Relaxed structures from a DFT study of the gas-phase protolysis Pt(CH3O)(CH3)(CO)2 + CH3OH → Pt(CH3O)2(CO)2 + CH4

They can include metastable forms and fragments. Learned potentials proposed many of the starting structures.

A free molecule (4 C, 6 H, 3 O and 1 Pt atoms, singlet), relaxed in ωB97X-D3(BJ):
14
pbc="F F F"
Pt 0.005 0.956 -0.228
C -0.239 -0.101 1.525
H 0.661 -0.716 1.672
H -0.401 0.5 2.43
H -1.103 -0.771 1.394
C 0.186 -1.997 -0.759
H -0.784 -2.245 -0.287
H 0.979 -2.187 -0.01
H 0.341 -2.703 -1.594
O 0.225 -0.697 -1.277
C -0.207 2.503 0.788
O -0.342 3.419 1.45
C 0.264 1.809 -2.035
O 0.415 2.23 -3.071

A free molecule (4 C, 6 H, 4 O and 1 Pt atoms, singlet), relaxed in ωB97X-D3(BJ):
15
pbc="F F F"
Pt -0.841 -0.406 0.347
C 0.798 2.058 0.354
H -0.026 2.717 0.015
H 0.86 2.121 1.458
H 1.738 2.472 -0.052
O 0.668 0.739 -0.112
C 1.212 -1.593 -1.391
H 1.458 -2.529 -1.922
H 1.153 -0.773 -2.126
H 2.031 -1.354 -0.693
O -0.015 -1.813 -0.729
C -2.189 -1.732 0.632
O -2.967 -2.539 0.781
C -1.689 0.917 1.403
O -2.192 1.714 2.035

The reactants' complex (5 C, 10 H, 4 O and 1 Pt atoms, singlet), relaxed in ωB97X-D3(BJ):
20
pbc="F F F"
Pt -1.018 0.666 -0.432
C -2.098 -0.155 1.119
H -1.382 -0.489 1.885
H -2.831 0.509 1.598
H -2.633 -1.035 0.729
C -0.245 -2.233 -0.007
H -1.27 -2.61 -0.178
H -0.091 -2.155 1.085
H 0.46 -2.988 -0.396
O -0.002 -1.023 -0.678
C -1.992 2.223 -0.15
O -2.611 3.154 0.061
C 0.06 1.368 -2.01
O 0.537 1.793 -2.937
C 2.7 0.692 0.286
H 3.491 1.45 0.176
H 1.832 1.171 0.781
H 3.079 -0.102 0.957
O 2.378 0.2 -0.998
H 1.636 -0.435 -0.891
